water attack on Si(OH)₃-OH with Si–O bond rupture under aqueous conditions, associative route in pure H₂O, 6 explicit waters in addition to the reactants by ωB97M-V/C-PCM//B3LYP-D4 (remark: this method missed its lab check; in ωB97M-V/SMD it lies below a neighboring minimum, so is no barrier from that side) => first transition-state free energy with respect to infinitely separated reactants (silicon–oxygen bond formation and hydrogen transfer, 25 °C) 77.8 kJ/mol
Si-Si bond of the SiGe cluster model SiF₃-Si(SiH₃)₂GeH₃ undergoing oxidation by HO₂⁻ in aqueous solution, microsolvated by 3 additional H2O, c(etchant) = 1 mol/L, oxidation in multiple steps by ωB97M-V/SMD//B3LYP-D4 (remark: this method missed its lab check; the change with temperature is unreliable) => activation free energy at 80 °C (largest rise from the reactants or any earlier minimum) 37.4 kJ/mol, base-10 logarithm of the per-bond Eyring rate in s⁻¹ at 80 °C and an etchant concentration of 1 mol L⁻¹ 7.3